Calculations on t-ZrO2(0 0 1) with r2SCAN yield an adsorption energy of whole H2 in r2SCAN of -0.11 eV.
With r2SCAN+rVV10, we obtain for C40 WSi2(0001) (remark: about 0.6 eV more on a face of like energy) a semilocal electron affinity of 3.82 eV and a semilocal ionisation energy of 3.94 eV.
Calculations on Li5Zn2Ge2 in P-3m1 with r2SCAN yield a net magnetic moment of 0.00 μB per atom.
With r2SCAN, we obtain for CrRh6Ga5 in #65 (remark: the magnetic order is undecided) a largest atomic moment of 3.16 μB, a magnetisation of 0.27 T, a size of the spin polarisation at Fermi level of 52 % and a lead of parallel spins over the best other order of -6 meV per magnetic atom.
With HSE06+D3, we obtain for struvite-type RbMgAsO4·6H2O a computed least direct gap of 6.37 eV, a computed band gap with spin-orbit coupling of 6.34 eV, a density of 2.45 g/cm³ and an energy above competing phases of -8 meV/atom.
Calculations on K7AgCa8Bi8Cl48 in #147 with HSEsol yield a volume of 31.1 Å³ per atom.
With r2SCAN, we obtain for NaSrTa2O6(3 1 0) in #65 an adsorption energy of F by r2SCAN of -3.031 eV.
With r2SCAN, we obtain for Ni7PdSi8(-1 1 1) in #2 an adsorption energy of H2O by r2SCAN of -0.56 eV, an adsorption energy of NH3 by r2SCAN of -1.08 eV and an adsorption energy of H2O less that of NH3 by r2SCAN of 0.518 eV.
Calculations on Sc2SiTe in P63/mmc with r2SCAN yield a density of 4.40 g/cm³, an energy above competing phases of 26 meV/atom, a cohesive energy of 4.84 eV/atom and a states at Fermi level of 0.17 per eV per atom.
Calculations on KAgBiCl5 in C2/c with r2SCAN yield an electronic permittivity by r2SCAN of 3.38.
Calculations on Sc2MgSi2(0 0 1) in #127 with r2SCAN (remark: on the Sc side of (001), next to Sc) yield a barrier to splitting gaseous CH4 in r2SCAN of 0.433 eV, a barrier to splitting adsorbed CH4 in r2SCAN of 0.52 eV, a transition-state energy for splitting CH4 in r2SCAN of 0.43 eV and an energy of CH4's fragments side by side in r2SCAN of -1.59 eV.
Calculations on Sc2In4O9 in #165 with PBEsol yield a bulk modulus of 173 GPa.
With r2SCAN, we obtain for Zr15O29(TeO3) in #1 a net magnetic moment of 0.00 μB per atom.
Calculations on Pd4Cu5Ge in P4/m with r2SCAN yield a computed band gap of 0.00 eV.
Calculations on Ta4ReAs4 in #87 with r2SCAN yield a volume of 18.0 Å³ per atom.
With the study of doping limits (r2SCAN, against HSE06's band edges), we obtain for MgZn4S5 in #82 a p-type doping limit above the valence-band top of -0.14 eV, a n-type doping limit below the conduction-band bottom of 0.18 eV and a higher doping limit of 0.18 eV.
Calculations on CeSmSi in #139 with r2SCAN+rVV10 (remark: 4f moments left out) yield a net magnetic moment of 0.37 μB per atom.
Calculations on LiV72Ge23N24 in #42 with r2SCAN yield a volume of 11.8 Å³ per atom.
Calculations on Y8CrNi8Bi7 in #216 with r2SCAN yield a largest atomic moment of 3.65 μB, a magnetisation of 0.00 T, a size of the spin polarisation at Fermi level of 0.00 % and a lead of parallel spins over the best other order of -65 meV per magnetic atom.
Calculations on In5Bi2Te(1 1 2) in #140 with r2SCAN+rVV10 yield a work function of 4.20 eV.
Calculations on a neutral vacancy on the Se sublattice in ZnBe3Se4 in #215 with r2SCAN yield a change of the net moment by a vacancy of 0.00 μB.
With HSE06, we obtain for Ba8La15ScO32 in R-3m a density of 5.53 g/cm³ and an energy above competing phases of 17 meV/atom.
Calculations on La3YCu28O48 in Fm-3 with r2SCAN+U yield a volume of 9.7 Å³ per atom.
With r2SCAN+rVV10, we obtain for Cd4Te6O13Cl6 in P-1 a net magnetic moment of 0.00 μB per atom.
Calculations on Mo2AlC MAX phase with PBEsol yield a bulk modulus of 209 GPa.
Calculations on BaV8O21 in #2 with r2SCAN+U yield a density of 3.67 g/cm³ and an energy above competing phases of 8 meV/atom.
Calculations on a neutral vacancy on the N sublattice in LiSr2Fe2N3 in #15 with r2SCAN yield a change of the net moment by a vacancy of 1 μB.
Calculations on Bi4Se3S3(0 1 0) in #26 with the study of adsorption in HSE06 (starting from r2SCAN+rVV10's structures) (remark: at this coverage) yield an adsorption energy of H by HSE06 of 0.70 eV.
With r2SCAN, we obtain for Cu2Te2Se in #2 a shear modulus of 17 GPa and a Young's modulus of 44 GPa.
With HSE06, we obtain for CsCuTe3 in C2/c a formation energy of -0.47 eV per atom.
With r2SCAN, we obtain for Li2ThN2 in #164 a shear modulus of 65 GPa and a Young's modulus of 165 GPa.
Calculations on Mg2Ag5Cd in #123 with r2SCAN+rVV10 yield a formation energy of -0.12 eV per atom.